First-principles data

formula & symmetry & system & theory & remark & result \\
\hline
RbMgSb(100) surface & P4/nmm & 21.8 Å thick & DFT (LDA) & - & ionization potential 3.7 eV \\
CaLaPdAu & F-43m & - & DFT (r2SCAN) & - & density of states within about 0.2 eV of the Fermi level 0.585 states/eV per atom; mean Fermi velocity 5.849 10⁵ m/s \\
Mg3Sc9O2 & P-3m1 & - & DFT (r2SCAN) & - & density of states within about 0.4 eV of the Fermi level 0.891 states/eV per atom \\
V5Ir(100) surface & Cmmm & 8.5 Å thick & DFT (r2SCAN) & - & work function 4.9 eV \\
Hf6PtIn2 & P-62m & neutral In-on-Hf antisite (14-fold site), 27-atom cell, from the pure elements & DFT (r2SCAN) & - & formation energy 0.2 eV \\
Ti5Ru6Al & Immm & - & PET-OMat-S (machine-learned potential) & - & volume 14 Å³/atom \\
Ni2CuAl5 & R3m & (11-20) surface, 5.6 Å film & r2SCAN+rVV10 & - & surface energy 1.6 J/m2 \\
MgYPdAu(110) surface & F-43m & 4.8 Å thick & hybrid DFT (HSE06) & doubtful: it includes the strain energy of another functional's geometry & surface energy 1.0 J/m2 \\
LuMn2C2 & Fddd & - & DFT (r2SCAN) & - & density 9.307 g/cm³; mean distance to the nearest neighbour 2.006 Å; lattice constant a 6.198 Å; lattice constant b 8.194 Å; lattice constant c 8.681 Å; mean distance from Lu to its 10 nearest neighbours 2.678 Å \\
In2MnTeO8(010) surface & Cmmm & 10.4 Å thick & DFT (r2SCAN) & - & magnetic moment 0.2 μB/atom \\
Cd5Zn3Se8 & P3m1 & neutral Se vacancy (site 1 of 8), 48-atom cell, from the pure elements & hybrid DFT (HSE06) & - & formation energy 3.0 eV \\
Ta4V2MnCo5 & Amm2 & - & SevenNet-0 (machine-learned potential) & - & volume 13 Å³/atom \\
ScNi2Ga(110) surface & Fm-3m & 4.2 Å thick & r2SCAN+rVV10 & - & work function 3.6 eV \\
Sc6Pb2S & P-3m1 & - & SOGGA & - & density of states within about 0.4 eV of the Fermi level 1.118 states/eV per atom \\
Fe4CoPd2Ni & P4mm & (110) surface, 3.7 Å film & EAM (force field) & - & surface energy 1.7 J/m2 \\
Y5CuIn4(110) surface & P4/mmm & 7.4 Å thick & DFT (r2SCAN) & - & work function 3.6 eV \\
Mg3Pd4Al2(10-10) surface & P-3m1 & 11.3 Å thick & hybrid DFT (HSE06) & doubtful: it includes the strain energy of another functional's geometry & surface energy 1.4 J/m2 \\
RhPdAs(100) surface & P4/nmm & 9.6 Å thick & DFT (PBEsol) & - & work function 4.8 eV \\
Li2MnTeO6(100) surface & C2 & 9.5 Å thick & HISS & doubtful: it includes the strain energy of another functional's geometry & surface energy 1.3 J/m2 \\
Ti2Al5 & C2/m & - & DFT (r2SCAN) & - & volume 16 Å³/atom \\
TaRhGe(010) surface & Pnma & 5.7 Å thick & rev-vdW-DF2 & - & work function 4.9 eV \\
Sc2HfCu & - & slab model of the (110) surface, roughly 9 angstroms thick, using the ordered phase's crystallographic axes, outermost copper atoms replaced by silver & hybrid DFT (HSE06) & - & theoretical band gap 0.0 eV \\
RhAg8(001) surface & I4/mmm & 6.1 Å thick & DFT (r2SCAN) & - & surface energy 1.2 J/m2 \\
Ta5WMo6 & Immm & - & DFT (r2SCAN) & - & lattice constant a 4.531 Å; lattice constant b 6.410 Å; lattice constant c 13.61 Å; density 13.98 g/cm³; mean distance to the nearest neighbour 2.764 Å; shortest distance between two atoms 2.756 Å \\
CaLa2Zn3 & P4/mmm & point defect Cd_Zn (next to 4 Ca and 4 La), 1/12 substitution & r2SCAN+SOC & doubtful: it includes the strain energy of another functional's geometry & substitution energy -0.2 eV \\
Au4Cu2Zn3(001) surface & C2/m & 17.7 Å thick & r2SCAN+SOC & doubtful: it includes the strain energy of another functional's geometry & surface energy 0.9 J/m2 \\
ordered Mg0.125Zn0.875O & C2 & point defect V_Zn⁰ (site 2 of 4), 32-atom supercell, elemental reference states & DFT (PBEsol) & - & formation energy 5.6 eV \\
HgZn5SeTe5 & Cm & neutral Te vacancy (site 2 of 5), 36-atom cell & GW (G0W0@r2SCAN) & - & theoretical widest gap near the Fermi level 1.438 eV; theoretical gap between filled and empty levels 1.438 eV \\
Ni5GaSe8 & I-4m2 & point defect P_Se (next to 1 Ga and 3 Ni), 1/16 substitution & hybrid DFT (HSE06) & - & density of states within about 0.4 eV of the Fermi level 0.454 states/eV per atom \\
Ti6Ir7Al16 & Fm-3m & neutral Al-on-Ti antisite, 29-atom cell, from the pure elements & DFT (PBEsol) & doubtful: a reported test of magnetic order or of stability may not show what is said of it & formation energy -0.3 eV \\
Cs2UBr6 & Fm-3m & (111) surface, 19.1 Å film & PBEsol+SOC & - & magnetic moment 0.2 μB/atom \\
chalcopyrite ZnGeP2 & - & point defect Re_Ge, 1/8 substitution & hybrid DFT (HSE06) & - & theoretical gap between filled and empty levels 0.447 eV; net spin moment of the cell 1 μB; largest spin moment on one atom 0.535 μB \\